First-principles data

Task: estimate the HSE06 result for silver at an interstitial site (Ag_i) in α-Al2O3 (R-3c) (μ_tot(q = +1) = 0 μB, μ_tot(q = 0) = 1 μB) (remark: the same atoms are lower as another defect; one charge is never the lowest (negative U); from an extrapolated curve; such values missed their lab check).
Answer: relaxation energy (charge 0, from the geometry of charge +1) 1.83 eV and Huang Rhys factor (charge 0, from the geometry of charge +1) 47